First-principles data

Q: What does DFT (r2SCAN) give for copper gallium phosphide (Cu4GaP10) in R3m?
A: The nearest neighbours (P–P) is 2.17 Å, the nearest neighbours (Cu–P) is 2.20 Å and the nearest neighbours (Ga–P) is 2.51 Å.

Task: estimate the DFT (r2SCAN) result for YScMg intermetallic in P4/nmm.
Answer: nearest neighbours (Mg–Mg) 3.11 Å, nearest neighbours (Sc–Sc) 3.31 Å and nearest neighbours (Y–Mg) 3.41 Å

Task: estimate the r2SCAN+rVV10 result for YbGeTe3 in P-31m.
Answer: nearest neighbours (Ge–Ge) 2.42 Å, nearest neighbours (Ge–Te) 2.60 Å and nearest neighbours (Yb–Te) 3.09 Å

Task: estimate the r2SCAN+rVV10 result for cesium iron selenide (Cs2FeSe2) in Ibam.
Answer: nearest neighbours (Fe–Se) 2.48 Å and nearest neighbours (Cs–Se) 3.52 Å

Q: What does r2SCAN+rVV10 give for NdHoH2Cl4 in P-6m2?
A: The nearest neighbours (Ho–H) is 2.19 Å, the nearest neighbours (Nd–H) is 2.19 Å, the nearest neighbours (Ho–Cl) is 2.78 Å and the nearest neighbours (Nd–Cl) is 2.85 Å.

Q: What does r2SCAN+U give for Zn2CoTa2O8 in C2/c?
A: The nearest neighbours (Ta–O) is 1.83 Å, the nearest neighbours (Zn–O) is 1.94 Å and the nearest neighbours (Co–O) is 2.09 Å.

Q: What does r2SCAN+rVV10 give for PtGe2Te2Se2 in C2/m?
A: The nearest neighbours (Ge–Se) is 2.46 Å, the nearest neighbours (Pt–Ge) is 2.50 Å and the nearest neighbours (Pt–Te) is 2.66 Å.

Q: What does DFT (r2SCAN) give for cobalt titanium germanide (Co2TiGe) in P6_3/mmc?
A: The nearest neighbours (Co–Co) is 2.34 Å, the nearest neighbours (Co–Ge) is 2.41 Å and the nearest neighbours (Co–Ti) is 2.57 Å.

Task: estimate the DFT (r2SCAN) result for Y2Ni4IrGe3 in P-4m2.
Answer: nearest neighbours (Ni–Ge) 2.32 Å, nearest neighbours (Ni–Ir) 2.43 Å and nearest neighbours (Y–Ni) 3.01 Å

Q: What does DFT (r2SCAN) give for calcium thallium lead nitride (Ca7Tl2PbN2) in Cmmm?
A: The nearest neighbours (Ca–N) is 2.30 Å, the nearest neighbours (Tl–Tl) is 3.29 Å and the nearest neighbours (Ca–Pb) is 3.40 Å.

Task: estimate the r2SCAN+U result for copper cobalt oxide (CuCo2O4) in I4_1/amd.
Answer: nearest neighbours (Co–O) 1.91 Å and nearest neighbours (Cu–O) 1.94 Å

Task: estimate the DFT (r2SCAN) result for PdGaTeO6 in C2/c.
Answer: nearest neighbours (Te–O) 1.90 Å, nearest neighbours (Ga–O) 1.94 Å and nearest neighbours (Pd–O) 2.06 Å